- hexagonal Au<sub>3</sub>V<sub>4</sub> (#191): DFT (PBEsol) elastic-constant Debye temperature T<sub>D</sub> 312.7 K
- orthorhombic Zr<sub>2</sub>MoHf<sub>3</sub>C<sub>2</sub>N<sub>4</sub> (#38): PET-OMat-S (machine-learned potential) elastic-constant Debye temperature T<sub>D</sub> 551.3 K
- monoclinic Mg<sub>3</sub>PI<sub>3</sub> (#6): DFT (PBEsol) elastic-constant Debye temperature T<sub>D</sub> 160.8 K
- tetragonal Ga<sub>2</sub>MgGeN<sub>4</sub> (#121): r2SCAN meta-GGA elastic-constant Debye temperature T<sub>D</sub> 642.5 K
- tetragonal AlCuRu<sub>2</sub> (#123): DFT-LDA elastic-constant Debye temperature T<sub>D</sub> 485.8 K
- tetragonal GaAl<sub>2</sub>Zr (#139): DFT-LDA elastic-constant Debye temperature T<sub>D</sub> 519.8 K
- monoclinic Ge<sub>7</sub>C (#6): MACE-MPA-0 (machine-learned potential) elastic-constant Debye temperature T<sub>D</sub> 310.8 K
- orthorhombic LuHfB<sub>4</sub> (#47): r2SCAN meta-GGA elastic-constant Debye temperature T<sub>D</sub> 683.3 K
- rhombohedral LuLiC<sub>2</sub>O<sub>6</sub> (#148): DFT (PBEsol) elastic-constant Debye temperature T<sub>D</sub> 396.3 K
- rhombohedral YSbO<sub>3</sub> (#160): MACE-MPA-0 (machine-learned potential) elastic-constant Debye temperature T<sub>D</sub> 303.8 K
- In2GaAlSb4 (Amm2): DFT (PBEsol) elastic-constant Debye temperature T<sub>D</sub> 222.1 K
- tetragonal Y<sub>2</sub>O<sub>2</sub>ClBr (#99): SOGGA elastic-constant Debye temperature T<sub>D</sub> 302.4 K
- hexagonal ZnCsP (#187): DFT (PBEsol) elastic-constant Debye temperature T<sub>D</sub> 256.0 K
- BaSrSi (Pnma): r2SCAN meta-GGA elastic-constant Debye temperature T<sub>D</sub> 208.4 K
- AgGaSe2O8 (C2/m): DFT (PBEsol) elastic-constant Debye temperature T<sub>D</sub> 312.5 K
- tetragonal Al<sub>5</sub>Ni<sub>4</sub>Ta<sub>2</sub>Ge (#139): SevenNet-0 (machine-learned potential) elastic-constant Debye temperature T<sub>D</sub> 275.2 K